Calculated properties

When the (21-30) surface of AgScO2 in P63/mmc is calculated with r²SCAN, the surface energy is 1.1 J m-2.

When the (001) surface of TlNbSe3 in Pnma is calculated with r2SCAN+rVV10, the surface energy is 0.3 J m-2.

We ran r2SCAN+rVV10 on the (0001) surface of AcZnIn in P63mc and found that its surface energy is 1.2 J m-2.

When a (40-1)-oriented monoclinic arsenic(III) telluride surface is calculated with r2SCAN+rVV10, the surface energy is 0.3 J m-2.

We ran r²SCAN on a (0001)-oriented ScGa₂RhO₆ surface in P-3m1 (remark: may be polar) and found that its surface energy is 1.4 J m-2.

We ran r²SCAN on a (011)-oriented MgNbB₄ surface in Immm and found that its surface energy is 2.5 J m-2.

We ran r²SCAN on the (101) surface of HgGaAlGeP4 in P21 and found that its surface energy is 0.6 J m-2.

We ran r²SCAN on a (102)-oriented Zn₂SnSiAs₄ surface in I-4 and found that its surface energy is 0.7 J m-2.

When a (111)-oriented Ba₂HfTaO₆ surface in Fm-3m is calculated with r2SCAN+rVV10, the surface energy is 1.7 J m-2.

When a (001)-oriented Ba₄PtP₂ surface in I-42d is calculated with r2SCAN+rVV10 (remark: may be polar), the surface energy is 0.8 J m-2.

When a (011)-oriented disilicon tritelluride surface in Cm is calculated with r²SCAN, the surface energy is 0.2 J m-2.

When a (112)-oriented beta1-PdZn surface is calculated with r²SCAN, the surface energy is 1.6 J m-2.

We ran r2SCAN+rVV10 on a (021)-oriented TlNbI₃BrCl₂ surface in P1 and found that its surface energy is 0.2 J m-2.

When a (111)-oriented BaZn₂As₂ surface in Pnma is calculated with r2SCAN+rVV10, the surface energy is 0.8 J m-2.

When the (210) surface of BiInSe2 in P4/mmm is calculated with r2SCAN+rVV10, the surface energy is 0.3 J m-2.

When the (31-1) surface of Sm2Au9Al3 in C2/c is calculated with r²SCAN (remark: perhaps lowered by a distortion), the surface energy is 1.1 J m-2.

We ran r2SCAN+rVV10 on a (111)-oriented In₄BiTe₂ surface in I4₁/amd and found that its surface energy is 0.4 J m-2.

We ran r2SCAN+rVV10 on a (101)-oriented PbBi₂Te₂Se₂ surface in Pnma (remark: perhaps lowered by a distortion) and found that its surface energy is 0.4 J m-2.

We ran r²SCAN on a (10-3)-oriented Mg₂Zr₂(TeO₆)(BO₃)₂ surface in C2 (remark: may be polar) and found that its surface energy is 1.3 J m-2.

We ran r²SCAN on a (10-2)-oriented IrPtP₄ surface in P2₁/c and found that its surface energy is 1.8 J m-2.

We ran r²SCAN on the (103) surface of HfNb4Mo in Pmma and found that its surface energy is 2.3 J m-2.

We ran r²SCAN on a (0001)-oriented Y₆IrO₁₂ surface in R-3 and found that its surface energy is 0.9 J m-2.

We ran r2SCAN+rVV10 on a (110)-oriented HgP₂ surface in I4₁22 and found that its surface energy is 0.8 J m-2.

We ran r2SCAN+rVV10 on a (110)-oriented K₅InSe₄ surface in P2₁/c and found that its surface energy is 0.3 J m-2.